Computed values

Crystal & Case & Functional & d_min(Mg) at the lowest-energy domain-wall site [Å] & Mg Bader charge at the energetically favored wall site [e] & Shortest Mg bond length in the preferred domain [Å] & net atomic charge of Mg from Bader analysis, preferred domain [e] \\
\hline
Mg in place of Hf at the 180° domain wall on (010) in polar orthorhombic (Pca21) HfO2 & with the tetragonal pattern kept and the polar layers in register, charge -2, defect at (0, 0, 0) of the non-polar parent's cell, one defect per 53 Å² of wall & r2SCAN+rVV10 & 2.04 & 1.78 & 2.04 & 1.78 \\